rev-vdW-DF2 gives a neutral Nb-on-Mo antisite defect (Nb(Mo)) (next to 3 S and 3 Se) in NbMo3S4Se4 (Pm) (24-atom supercell, elemental reference states) a ΔEf of -0.46 eV.

GGA-PBE predicts that a La atom occupying a Ba lattice site (La(Ba)) in KBa4Sb3O (Fmmm) (substituted fraction x = 1/16) (remark: doubtful) has a substitutional energy of 0.01 eV.

MACE-MPA-0 (machine-learned potential) gives the SnGe2 (11-20) surface (P3m1) (H-terminated 4.2 Å slab) an E_surf with the bulk solid and H2 molecules as reference states of 0.302 J m-2.

GGA-PBEsol predicts that a neutral As vacancy (V(As)) (site 2 of 5) in In7P2As5 (R3m) (42-atom supercell, elemental reference states) has a ΔEf of 2.42 eV.

Stillinger-Weber (force field) gives the CdHgZnSe3 (11-20) surface (P3m1) (10.5 Å thick) a surface formation energy of 0.71 J m-2.

PBE+D3(BJ) predicts that a sheet of HfS3 (P21/m) (2 layers) has an average nearest-neighbor distance of 2.333 Å, a thickness t measured between outermost atomic centres of 14.70 Å and a mean spacing of neighbouring layers of 8.832 Å.

LDA gives a sheet of HfSSe (P3m1) (4-layer) (remark: doubtful) a CBM depth below vacuum of 5.39 eV.

GGA-PBE gives a Lu atom occupying a Ba lattice site (Lu(Ba)) in tetragonal BaO2 (I4/mmm) (substituted fraction x = 1/8) a substitutional energy of -1.04 eV.

LDA predicts that the TaAl (010) surface (Cmmm) (10.5 Å thick) (remark: doubtful: it includes the strain energy of another functional's geometry) has a surface formation energy of 2.30 J m-2.

GGA-PBE gives the Ni2CuZn (110) surface (Fm-3m) (6.1 Å thick) an average nearest-neighbor distance of 2.445 Å, a film thickness (nucleus to nucleus) of 4.177 Å and a smallest interatomic separation of 2.409 Å.

r²SCAN gives the LiCu2F5 (001) surface (Cmcm) (9.7 Å thick) a magnetic moment of 0.25 Bohr magnetons per atom.

rSCAN gives a neutral Si vacancy (site 8 of 9) in Si3C (P3m1) (36-atom cell, C-rich) (remark: doubtful: it includes the strain energy of another functional's geometry) a ΔEf of 0.31 eV.

GGA-PBE predicts that BiSi2TaO8 (I-4m2) has a ΔEf of -2.34 eV/atom.

PBE+rVV10L gives the AuCuSn8 (010) surface (C222) (17.7 Å thick) an electronic density of states near the Fermi level (within about 0.2 eV) of 0.513 states/eV per atom.

PBE+D3(BJ) gives a sheet of WMoS2Te2 (Pm) (2-layer) (remark: doubtful) a work function Φ of 4.11 eV.

r²SCAN predicts that the monoclinic Li2CO3 (001) surface (5.6 Å thick) (remark: doubtful: it includes the strain energy of another functional's geometry) has a surface formation energy of 0.26 J m-2.